DFT results

hexagonal VNiGe (space group P-6m2, no. 187); DFT-PBEsol; reflectance (589 nm): 45.42 %; 589 nm refractive index: 3.537; 193 nm refractive index: 2.045; extinction coefficient at 193 nm: 2.402
hexagonal IrGe (space group P6_3/mmc, no. 194); SOGGA; reflectance (589 nm): 64.74 %; 589 nm refractive index: 2.082; extinction coefficient at 589 nm: 3.758; 193 nm refractive index: 2.263; extinction coefficient at 193 nm: 2.750
trigonal Sr2Ag2PBi (space group P3m1, no. 156); DFT-r2SCAN; reflectance (589 nm): 43.65 %; 589 nm refractive index: 4.574; extinction coefficient at 589 nm: 1.183; 193 nm refractive index: 1.516; extinction coefficient at 193 nm: 1.594
tetragonal scandium mononitride (ScN) (space group P4_2/mnm, no. 136); G0W0+BSE; reflectance (589 nm): 19.32 %; 589 nm refractive index: 2.569; vs experimental value: ScN (Fm-3m): refractive index = 2.46
MnPtSe2S2 (space group Cm), 1 + 1 superlattice; DFT (LDA) (remark: doubtful: it relaxed to a cell whose proportions differ from the given one's by over 8%); reflectance (589 nm): 52.02 %; 589 nm refractive index: 3.586; extinction coefficient at 589 nm: 2.977; 193 nm refractive index: 1.436; extinction coefficient at 193 nm: 1.507
inverse Heusler Fe2CoSi (space group F-43m); OFR2; reflectance (589 nm): 62.56 %; 589 nm refractive index: 3.430; extinction coefficient at 589 nm: 4.126; 193 nm refractive index: 2.050; extinction coefficient at 193 nm: 1.998
orthorhombic Th2CuAgAsPO2 (space group Pmm2, no. 25), 1 + 1 superlattice; DFT-PBEsol; reflectance (589 nm): 46.23 %; 589 nm refractive index: 4.542; extinction coefficient at 589 nm: 1.752; 193 nm refractive index: 2.191; extinction coefficient at 193 nm: 1.862
tetragonal Cr4Ga (space group I4/m, no. 87); DFT-r2SCAN; reflectance (589 nm): 61.73 %; 589 nm refractive index: 4.647; 193 nm refractive index: 1.458; extinction coefficient at 193 nm: 2.026
tetragonal NiPtSi (space group P4/nmm, no. 129); LAK; reflectance (589 nm): 50.31 %; 589 nm refractive index: 3.342; extinction coefficient at 589 nm: 2.837; 193 nm refractive index: 1.838; extinction coefficient at 193 nm: 1.951
orthorhombic Ag3Sn (space group Imm2, no. 44); DFT-PBEsol; reflectance (589 nm): 76.19 %; 589 nm refractive index: 1.694; extinction coefficient at 589 nm: 4.604; 193 nm refractive index: 0.982; extinction coefficient at 193 nm: 1.587
CuAl2-type Ta2Ni (space group I4/mcm, no. 140); LAK; reflectance (589 nm): 56.21 %; 589 nm refractive index: 3.161; extinction coefficient at 589 nm: 3.400; 193 nm refractive index: 1.646; extinction coefficient at 193 nm: 2.294
cubic UNi4Sn (space group F-43m, no. 216); DFT-PBEsol; reflectance (589 nm): 58.48 %; 589 nm refractive index: 4.184; extinction coefficient at 589 nm: 3.665; 193 nm refractive index: 1.218; extinction coefficient at 193 nm: 2.299